## HgZn(SeCN)4 (I-4)
DFT-r2SCAN results
vibrational free energy F_vib at T = 50 K: 77 meV per atom
vibrational free energy F_vib at T = 100 K: 72 meV per atom
vibrational free energy F_vib at T = 200 K: 52 meV per atom
vibrational free energy F_vib at T = 298 K: 24 meV per atom
vibrational free energy F_vib at T = 600 K: -99 meV per atom
vibrational free energy F_vib at T = 1000 K: -314 meV per atom

## AgO3Ta (R-3)
DFT-r2SCAN results
vibrational free energy F_vib at T = 50 K: 58 meV per atom
vibrational free energy F_vib at T = 100 K: 54 meV per atom
vibrational free energy F_vib at T = 200 K: 40 meV per atom
vibrational free energy F_vib at T = 298 K: 17 meV per atom
vibrational free energy F_vib at T = 600 K: -91 meV per atom
vibrational free energy F_vib at T = 1000 K: -290 meV per atom

## Cr3KSe3 (P6_3/m)
DFT-r2SCAN results
vibrational free energy F_vib at T = 50 K: 29 meV per atom
vibrational free energy F_vib at T = 100 K: 24 meV per atom
vibrational free energy F_vib at T = 200 K: 3 meV per atom
vibrational free energy F_vib at T = 298 K: -28 meV per atom
vibrational free energy F_vib at T = 600 K: -169 meV per atom
vibrational free energy F_vib at T = 1000 K: -414 meV per atom

## 8H-Ba2CrO6Ta
r2SCAN+U results
vibrational free energy F_vib at T = 50 K: 60 meV per atom
vibrational free energy F_vib at T = 100 K: 58 meV per atom
vibrational free energy F_vib at T = 200 K: 47 meV per atom
vibrational free energy F_vib at T = 298 K: 28 meV per atom
vibrational free energy F_vib at T = 600 K: -67 meV per atom
vibrational free energy F_vib at T = 1000 K: -249 meV per atom

## Ba2ZnSbO6 (R-3m)
DFT-r2SCAN results
vibrational free energy F_vib at T = 50 K: 51 meV per atom
vibrational free energy F_vib at T = 100 K: 49 meV per atom
vibrational free energy F_vib at T = 200 K: 35 meV per atom
vibrational free energy F_vib at T = 298 K: 12 meV per atom
vibrational free energy F_vib at T = 600 K: -96 meV per atom
vibrational free energy F_vib at T = 1000 K: -297 meV per atom

## AlFe3Si2 (P4/mmm)
DFT-r2SCAN results
vibrational free energy F_vib at T = 50 K: 56 meV per atom
vibrational free energy F_vib at T = 100 K: 56 meV per atom
vibrational free energy F_vib at T = 200 K: 48 meV per atom
vibrational free energy F_vib at T = 298 K: 33 meV per atom
vibrational free energy F_vib at T = 600 K: -53 meV per atom
vibrational free energy F_vib at T = 1000 K: -225 meV per atom

## rock-salt RbCl (Fm-3m)
r2SCAN+rVV10 results
vibrational free energy F_vib at T = 50 K: 17 meV per atom
vibrational free energy F_vib at T = 100 K: 9 meV per atom
vibrational free energy F_vib at T = 200 K: -22 meV per atom
vibrational free energy F_vib at T = 298 K: -64 meV per atom
vibrational free energy F_vib at T = 600 K: -239 meV per atom
vibrational free energy F_vib at T = 1000 K: -532 meV per atom

## Cd2MgO3 (P-3m1)
DFT-r2SCAN results
vibrational free energy F_vib at T = 50 K: 51 meV per atom
vibrational free energy F_vib at T = 100 K: 49 meV per atom
vibrational free energy F_vib at T = 200 K: 37 meV per atom
vibrational free energy F_vib at T = 298 K: 17 meV per atom
vibrational free energy F_vib at T = 600 K: -83 meV per atom
vibrational free energy F_vib at T = 1000 K: -274 meV per atom